Simulation summary

ferroelectric LiTaO$_3$, lithium-site erbium, best-case growth conditions for incorporation, μ_Er = -3.38 eV and μ_Li = -1.27 eV with the elemental standard states as zero | r2SCAN with HSE06 band edges (remark: the guest's 4f shell is frozen; not checked against measurements) | formation energy at the VBM for charge state +2: -7.47 eV | formation energy with the Fermi level at midgap: -2.03 eV
Pca2₁ ZrO$_2$ with 6.25% Nd on cation sites, compensated by vacancies on 1.56% of O sites, (111)-oriented film at +2% biaxial strain, single Zr$_{30}$Nd$_2$O$_{63}$ special quasirandom structure | r2SCAN+rVV10 | unit-cell volume per cation site: 35.20 Å³ | mean polar off-site displacement of the anion sublattice from fluorite: 0.246 Å | mean in-plane stress (tensile positive): 5.7 GPa
gas-phase dissociative electron attachment e⁻ + AsCl2(OtBu) → AsCl(OtBu)⁻ + Cl | CCSD(T)//ωB97X-D3(BJ) (remark: not checked against measurements) | thermodynamic energy threshold E$_{thr}$ at 0 K: 1.89 eV
gaseous Zr(CH3O)2Cl2 | ωB97X-D3(BJ) | dipole moment: 4.43 D
CH$_3$CC* dissociation to CH$_2$CC* + H* on the RuAl(110) surface exposing both Al and Ru | harmonic transition-state theory on RPBE//rev-vdW-DF2 | log10 of the forward rate coefficient in s⁻¹ at 200 °C: 5.6 | log10 of the forward rate coefficient in s⁻¹ at 300 °C: 7.0 | log10 of the forward rate coefficient in s⁻¹ at 400 °C: 7.9 | log10 k$_b$ (s⁻¹ per site, unit coverages) at 300 °C: 7.7
NiSi (Pnma), randomly placed V atoms on Ni sites, 12.0 per 100 lattice sites, or 24% of the Ni sites, begun with parallel moments, atoms at rest, averaged over directions | LDA + Kubo-Greenwood on PBEsol geometries (remark: a cell changed shape, which a film might not allow) | ρ$_0$↑ (↑ = spin parallel to the starting moments): 410 uOhm cm | residual electrical resistivity of the down-spin subband alone (initial moments taken as spin up): 410 uOhm cm
polar Pca2₁ phase of ZrO$_2$ with 12.5 cat.% Ce, +2% biaxially strained (111) film, disorder represented by a single Zr$_{28}$Ce$_4$O$_{64}$ SQS, concerted polarization flip via Pbcm as the oxygens pass between cations from one side of their plane to the other | r2SCAN+rVV10 | saddle-point volume per cation site: 35.03 Å³ | calculated energy gap (at the transition state): 2.15 eV
MgO (Fm-3m), Au on Mg's site, charge 0, spin 1/2, about D4h symmetry, nucleus: Au with 6 O at 2.19 to 2.37 Å, part of the defect and with the most spin | r2SCAN on HSE06 geometries | integrated spin magnetization in the atom's Voronoi volume: 0.518 electrons
interstitial Ge near the interface of HfO2/SiO2 on Si0.75Ge0.25(001) strained to Si, 0.9 Å into the Si0.75Ge0.25 from interface 4, the lower (001) face of Si0.75Ge0.25 against SiO2, bonded to 3 O at charge +2, bonded to 2 Si at charge -1 | HISS (remark: one site in one model; a metastable level in HSE06; the same calculation in HSE06 missed its lab check) | Fermi level position above the Si$_{0.75}$Ge$_{0.25}$ VBM where the stable charge state changes between +1 and 0: 0.04 eV
H/Si(110) (H-capped everywhere but the reacting site), band of the antisymmetric deformation of CH3 bonded to Ga (mixed with the antisymmetric deformation of CH3 bonded to Si; 4 modes per cell) at the reacting site after the step Ga(CH3)3(g) → Ga(CH3)2* + CH3* (at two bonded surface atoms (bare Si and bare Si)), in-plane cell area of 1.3 nm² | PBEsol (remark: the product may have lower forms) | intensity-weighted mean harmonic frequency: 1371 1/cm
anatase TiO$_2$(101) fluorinated to 5.2 terminal and 5.2 bridging F per nm², Cl atom (in Cl2MoO2; bonded to Mo; one of 2 alike) of reacted MoO2Cl2 (turned into Cl2FMoO2 (with F from the slab, on F and Ti)), at a coverage of 0.86/nm² | PBEsol ΔSCF on r2SCAN+rVV10 geometries (remark: not checked against measurements; other products may be lower) | Cl 2p3/2 binding energy shift relative to Cl bonded to Mo in gas-phase MoO$_2$Cl$_2$: -1.19 eV
amorphous In-Ga oxide (In:Ga = 1:5), O atom (neighbours Ga at 1.86 Å (which has 5 O), Ga at 1.89 Å (3 O), In at 2.11 Å (5 O); 2.44 Å from the defect) at an O vacancy (charge 0; the missing O was bonded to 3 Ga; nearest metals Ga at 1.4 Å, Ga at 1.6 Å, Ga at 2.8 Å, Ga at 3.2 Å and Ga at 3.4 Å), 1 eV broadening, energy scale calibrated to ZnO's measured peak | r2SCAN with a full core hole (remark: such values missed their lab check; a learned potential made the glass) | X-ray absorption onset E$_{onset}$ at the O K edge (0.25 Mb criterion): 532.45 eV | center of mass of the O K-edge XAS spectrum between 528 and 548 eV: 538.95 eV | energy of the 1st of 2 peaks in the oxygen K-edge X-ray absorption spectrum: 534.1 eV | absorption peak position E$_{peak}$ at the O K edge (peak 2 of 2): 540.8 eV